DFT results

Cleavage along a (111) plane doped with Mn at Co sites in CoSi2 in Fm-3m (fluorite-type structure, 2.05 Mn per nm² or 1 per 4 primitive cells of the plane, neutral cell, cut between atomic planes 1.53 Å apart, with Si outermost on both sides) was studied in DFT-r2SCAN (remark: not checked against measurements), where its change in the rigid work of separation per Mn atom (from the pure crystal's) equals -0.33 eV, its peak traction (in rigid separation) equals 30.1 GPa and its relative change in the peak traction (from the pure crystal's) equals -2.0 %.